Calculated properties

Q: What does harmonic transition-state theory on r2SCAN+rVV10//rev-vdW-DF2 give for loss of one H atom from adsorbed AlHI to the surface, forming AlI* and H*, on Al-terminated NiAl(100) (remark: the same calculation in rev-vdW-DF2 missed its lab check on barriers)?
A: The log10 of the forward rate coefficient in s⁻¹ at 200 °C is 8.7, the log10 of the forward rate coefficient in s⁻¹ at 300 °C is 9.5, the log10 of the forward rate coefficient in s⁻¹ at 400 °C is 10.1 and the common logarithm of the rate constant of the back reaction in s⁻¹ per site, at 300 °C and unit coverages is 7.0.

Q: What does harmonic transition-state theory on optB88-vdW//rev-vdW-DF2 give for the reaction Ru(dmpd)2* + O* → Ru(dmpd)* + CH3C(CH2)CHC(CH2)(CH3)O* on Ru(10-15) precovered with 5.9 O per nm² (1.69 nm² cell, dmpd: 2,4-dimethylpentadienyl) (remark: the same calculation in rev-vdW-DF2 missed its lab check on clean surfaces' barriers; the layer rearranges into a higher form than its reference, and a lower one may exist; the search may have missed a lower arrangement of the layer; DFT didn't follow the whole path; may be too fast, as any rise to the separated fragments isn't counted)?
A: The common logarithm of the rate constant of the forward reaction in s⁻¹ per site, at 200 °C and unit coverages is 0.3, the common logarithm of the rate constant of the forward reaction in s⁻¹ per site, at 300 °C and unit coverages is 2.9 and the common logarithm of the rate constant of the forward reaction in s⁻¹ per site, at 400 °C and unit coverages is 4.6.

Task: estimate the harmonic transition-state theory on r2SCAN+rVV10//rev-vdW-DF2 result for the reaction CH3OH* → CH3* + OH* on Rh(211) precovered with 1.7 (MeCp) per nm² (supercell area of 1.78 nm²) (remark: the same calculation in rev-vdW-DF2 missed its lab check on clean surfaces' barriers; the layer has a lower arrangement that the search missed; a lower path, on which other bonds change too, may exist; the slab's lower magnetic state isn't used).
Answer: log10 of the forward rate coefficient in s⁻¹ at 200 °C -3.9, log10 of the forward rate coefficient in s⁻¹ at 300 °C -1.1, log10 of the forward rate coefficient in s⁻¹ at 400 °C 1.0, common logarithm of the rate constant of the back reaction in s⁻¹ per site, at 300 °C and unit coverages -11.6 and decadic logarithm of the reactive sticking coefficient at 300 °C in the absence of blocking by the layer -9.2

Task: estimate the harmonic transition-state theory on rev-vdW-DF2 result for the reaction MoH2(EtCp)2* + O* → MoH2(EtCp)* + cyclo[C(CH2CH3)(O)CHCHCHCH]* on Mo(110) (remark: this method missed its lab check on barriers; an adsorbate's ring lies on the surface, and has nearly left its metal; the saddle is only one stage's, and another may be higher; the barrier may be too low, as DFT didn't follow the whole path; DFT didn't follow the whole path).
Answer: common logarithm of the rate constant of the forward reaction in s⁻¹ per site, at 200 °C and unit coverages -8.8, common logarithm of the rate constant of the forward reaction in s⁻¹ per site, at 300 °C and unit coverages -5.1 and common logarithm of the rate constant of the forward reaction in s⁻¹ per site, at 400 °C and unit coverages -2.5

Task: estimate the harmonic transition-state theory on rev-vdW-DF2 result for the dissociation of adsorbed CH3C(CH2)NH2 into adsorbed CH3C(CH)NH2 and H on Pt(111) (remark: this method missed its lab check on barriers).
Answer: log10 of the forward rate coefficient in s⁻¹ at 200 °C 5.0, log10 of the forward rate coefficient in s⁻¹ at 300 °C 6.4, log10 of the forward rate coefficient in s⁻¹ at 400 °C 7.5, common logarithm of the rate constant of the back reaction in s⁻¹ per site, at 300 °C and unit coverages 6.2 and log10 of the reactive sticking probability at 300 °C 0.0

Task: estimate the harmonic transition-state theory on rev-vdW-DF2 result for the reaction Ti(N(CH3)2)Cl* → Ti(N(CH3)2)* + Cl* on Si/Ti-terminated C54-TiSi2(131) (axes a < b < c) (remark: this method missed its lab check on barriers; the saddle has no imaginary mode on a rigid slab).
Answer: log10 of the forward rate coefficient in s⁻¹ at 200 °C -1.3, log10 of the forward rate coefficient in s⁻¹ at 300 °C 1.1, log10 of the forward rate coefficient in s⁻¹ at 400 °C 2.8 and common logarithm of the rate constant of the back reaction in s⁻¹ per site, at 300 °C and unit coverages 9.9

Task: estimate the harmonic transition-state theory on optB88-vdW//rev-vdW-DF2 result for the elementary step AlH(CH3)2* → AlH(CH3)* + CH3* on Al3Sc(111) (Al/Sc termination) precovered with 4.3 N(CH3)2 per nm² (supercell area of 1.16 nm²) (remark: the same calculation in rev-vdW-DF2 missed its lab check on clean surfaces' barriers; the barrier may be far too high, as the path may not begin at the reactant's lowest pose; the surface itself rearranges).
Answer: log10 of the forward rate coefficient in s⁻¹ at 200 °C -3.5, log10 of the forward rate coefficient in s⁻¹ at 300 °C -0.7, log10 of the forward rate coefficient in s⁻¹ at 400 °C 1.3 and decadic logarithm of the reactive sticking coefficient at 300 °C in the absence of blocking by the layer -5.5

Q: What does harmonic transition-state theory on optB88-vdW//rev-vdW-DF2 give for the reaction Ni(CH2CHCH2)* + H* → Ni* + CH3CHCH2* on Ni/Si-terminated NiSi(010) (axes b < a < c) (remark: the same calculation in rev-vdW-DF2 missed its lab check on barriers)?
A: The common logarithm of the rate constant of the forward reaction in s⁻¹ per site, at 200 °C and unit coverages is 2.3, the common logarithm of the rate constant of the forward reaction in s⁻¹ per site, at 300 °C and unit coverages is 4.2, the common logarithm of the rate constant of the forward reaction in s⁻¹ per site, at 400 °C and unit coverages is 5.5 and the common logarithm of the rate constant of the back reaction in s⁻¹ per site, at 300 °C and unit coverages is 2.7.